First-principles data

* Li2Rh3Al5 (I4/m): PBEsol volumetric mass density 5.71 g cm⁻³, DOS(E_F) 0.36 per eV per atom
* Pd2RhSe4 (R-3m): rev-vdW-DF2 volumetric mass density 7.72 g cm⁻³, ΔE vs. competing phases 77 meV per atom, DOS(E_F) 0.65 per eV per atom
* Ca8Cr3RhV4O24 (P-1): derived from Berry phases for the Born charges (r2SCAN+U) maximum principal-axis Born charge Z* for V 10.81 e
* CsInGe2Br6 (R3): r2SCAN+rVV10 formation energy -0.92 eV per atom
* Ca2PtInGaAs3(01-15) (P-3m1): r2SCAN+rVV10 vacuum work function 3.93 eV
* Cu2In3Al (P4/nmm): r2SCAN, from the Fermi surface average unscreened plasma frequency 7.36 eV
* InGa12AlN14 (Pmm2): r2SCAN volume 11.6 A^3/atom
* rhombohedral germanium monotelluride: HSE06 with spin-orbit coupling calculated band-gap energy 0.61 eV; vs measured: optical gap 0.5 eV
* BiAsO3 (Pna21): r2SCAN+D4 formation energy -1.37 eV per atom
* YCoWO6 (Pna21): r2SCAN+rVV10 volumetric mass density 7.24 g cm⁻³, ΔE vs. competing phases 20 meV per atom, cohesive energy of the solid 6.45 eV per atom
* MgMnVF6 (P42nm): r2SCAN+U maximum atomic magnetic moment μ_max 4.25 Bohr magnetons, saturation magnetisation μ_0M_s 0.21 T, energetic preference for ferromagnetism over the lowest-lying alternative ordering -10 meV per magnetic atom
* ScIr3H (Pm-3m): r2SCAN formation energy -0.49 eV per atom
* MnPtAs (F-43m): r2SCAN net spin moment 1.37 μB per atom
* TcAlGe (P4/nmm), temperature: 300: Boltzmann equation in r2SCAN lattice thermal conductivity (κ_xx + κ_yy + κ_zz)/3 at 300 K in r2SCAN 20.0 W/m-K, minimum over directions of the lattice thermal conductivity κ_l at 300 K from r2SCAN Boltzmann transport 12.57 W/m-K, κ_ph anisotropy ratio (max/min, 300 K, r2SCAN-BTE) 1.89, mean ratio of phonon line width to phonon frequency at 300 K (DFT-BTE, r2SCAN) 0.59 %, off-diagonal share of the lattice thermal conductivity at 300 K from r2SCAN Boltzmann transport 1.12 %
* ZrCd (P4/mmm): r2SCAN volume 21.6 A^3/atom
* Rh2Zn (Immm): r2SCAN, from the Fermi surface average unscreened plasma frequency 4.82 eV